DFT results

1. KNbS<sub>2</sub> (P6<sub>3</sub>/mmc), (0001) surface: r2SCAN+rVV10 surface energy γ 0.70 J m⁻²
2. hexagonal yttrium(III) hydroxide, (10-10) surface: r2SCAN+rVV10 surface energy γ 0.52 J m⁻²
3. orthorhombic iodine, (021) surface: r2SCAN+rVV10 (remark: perhaps lowered by a distortion) surface energy γ 0.18 J m⁻²
4. Ti<sub>4</sub>VGe<sub>3</sub> (I4/mcm), (001) surface: r2SCAN meta-GGA surface energy γ 1.84 J m⁻²
5. HfMn<sub>4</sub>Ni<sub>15</sub> (P4/mmm), (101) surface: r2SCAN meta-GGA surface energy γ 2.57 J m⁻²
6. MnGaAl (P4/nmm), (001) surface: r2SCAN meta-GGA surface energy γ 1.25 J m⁻²
7. B2 FeCo (Pm-3m), (210) surface: r2SCAN meta-GGA surface energy γ 2.94 J m⁻²
8. Ba2CoH6 (Fm-3m), (551) surface: r2SCAN meta-GGA surface energy γ 0.57 J m⁻²
9. CaAu<sub>6</sub>Bi<sub>2</sub> (P3m1), (10-11) surface: r2SCAN meta-GGA surface energy γ 0.74 J m⁻²
10. FeCo<sub>2</sub> (P4/mmm), (103) surface: r2SCAN meta-GGA surface energy γ 2.56 J m⁻²
11. Li3V2Sb4 (P63/mmc), (10-10) surface: DFT (PBEsol) surface energy γ 0.89 J m⁻²
12. marcasite-type ruthenium diphosphide (Pnnm), (101) surface: r2SCAN meta-GGA surface energy γ 1.63 J m⁻²
13. Ca2CdAs2 (Cmc21), (010) surface: r2SCAN+rVV10 surface energy γ 0.96 J m⁻²
14. FeRh<sub>6</sub>B<sub>3</sub> (Cmc2<sub>1</sub>), (111) surface: r2SCAN meta-GGA surface energy γ 2.19 J m⁻²
15. TmMn<sub>4</sub>Si<sub>2</sub> (P4<sub>2</sub>/mnm), (210) surface: r2SCAN meta-GGA surface energy γ 1.79 J m⁻²
16. Ba2PI (R-3m), (0001) surface: r2SCAN meta-GGA (remark: may be polar) surface energy γ 0.75 J m⁻²